With DFT (PBEsol), we obtain for H at the Σ7 (321)[-111] symmetric tilt grain boundary in bcc Mo (one solute atom per 0.93 nm²) (remark: only its sign in r2SCAN was checked against measurements) a change in Griffith work of interfacial separation per solute atom (Rice-Wang, negative if embrittling), solute kept at the site where cleavage finds it of -0.41 eV.

With RPBE, we obtain for the Mn-doped Σ17(410)[001] symmetric tilt grain boundary in fcc Cu (A = 0.79 nm² per solute) (remark: only its sign in r2SCAN was checked against measurements) a Rice-Wang embrittlement energy per solute atom, signed negative for embrittlers and positive for cohesion enhancers, solute at its lowest-energy site on either fracture surface of 0.43 eV.